First-principles data

Crystal	Case	Theory	Remark	Result
one Y adatom on Stone-Wales-defective free-standing graphene	adatom at its binding site	r2SCAN+rVV10	this method missed its lab check; the atom heals the defect	absolute out-of-plane displacement from the sheet mid-plane 2.12 angstrom
metal-insulator-metal stack (amorphous Ta2O5, TiN(001) electrodes, O excess of 5.2 atoms/nm²)	O atom (bonded to 2 Ta at 1.92 to 2.08 Å and 1 Ti at 2.59 Å; 2.4 Å into the amorphous Ta2O5 from the electrode's outer plane) in a stack	PBEsol ΔSCF on r2SCAN geometries	atoms' shifts narrowly missed their lab check; one small model of the interface; the oxide's binding energies are probably too high	EB(O 1s) relative to EF, calibrated to one measured peak 530.60 eV